{"formula": "Mn2IrCo2PdGa2", "sg": "P4mm, No. 99", "xc": "DFT (r2SCAN)", "total magnetic moment per atom [Bohr magnetons per atom]": 1.3}
{"formula": "Ce2O2Cl5", "sg": "Cmmm", "xc": "MACE-MPA-0 (machine-learned potential)", "incompressibility [GPa]": 27}
{"formula": "Hf2TaC2N", "sg": "Imm2, No. 44", "xc": "hybrid DFT (HSE06)", "computed energy band gap [eV]": 0.0}
{"formula": "Cr2NiB2", "sg": "Immm, No. 71", "xc": "PBEsol+DMFT", "largest paramagnetic-state d-shell local moment at long times [Bohr magnetons]": 0.175, "highest instantaneous on-site magnetic moment of the d electrons [Bohr magnetons]": 1.933, "QP mass enhancement": 1.279}
{"formula": "SrLaScO4", "sg": "I4mm, No. 107", "xc": "DFT-PBEsol", "remark": "without LO-TO splitting", "maximum zone-center phonon frequency (no LO-TO splitting) [1/cm]": 625}
{"formula": "C10H4Cl4N2O2", "sg": "C2/c, No. 15", "case": "at 3 GPa", "xc": "r2SCAN+D3(BJ)", "lowest q = 0 optical phonon frequency ν_opt (minus sign if imaginary) [1/cm]": 31.88}
{"formula": "KNaMgCdBi2", "sg": "Pmm2, No. 25", "xc": "DFT-PBEsol", "E_form [eV per atom]": -0.4}
{"formula": "LiYBr4", "sg": "P2/m, No. 10", "case": "uniaxially strained by +2% along [010], zero transverse strain", "xc": "HSE06+D3", "computed energy band gap [eV]": 4.4}
{"formula": "ordered Si0.5Ge0.5", "sg": "R3m, No. 160", "xc": "DFT (LDA)", "remark": "doubtful: it includes the strain energy of another functional's geometry", "E_form [eV per atom]": 0.0}
{"formula": "Y2Pd3ZnSi4", "sg": "P-4m2, No. 115", "xc": "PET-OMAD-S (machine-learned potential)", "remark": "without LO-TO splitting", "maximum zone-center phonon frequency (no LO-TO splitting) [1/cm]": 376}
{"formula": "SrCaCu2As2", "sg": "P-3m1", "xc": "DFT (r2SCAN)", "volume per atom [Å³ per atom]": 21}
{"formula": "AlIn2N2P", "sg": "P3m1, No. 156", "xc": "r2SCAN-L", "density of states N(E) averaged over approximately EF ± 0.2 eV [states/eV per atom]": 0.112}